Simulation summary

r²SCAN predicts that an O atom (bonded to 2 In, 1 Ga and 1 Zn; 3.80 Å from the defect) at an O vacancy holding two H (charge +2; as one H on metal and a hydroxyl; the missing O was bonded to 2 In, 1 Ga and 1 Zn; nearest metals Ga at 1.9 Å, In at 2.2 Å, In at 2.6 Å, Zn at 2.6 Å and Zn at 3.5 Å) in a-InGaZnO₄ at a low density of 4.75 g/cm³ (remark: such values missed their lab check; a learned potential made the glass) has a ¹⁷O C_Q of 4.17 MHz and a quadrupolar asymmetry parameter ηQ of 0.81.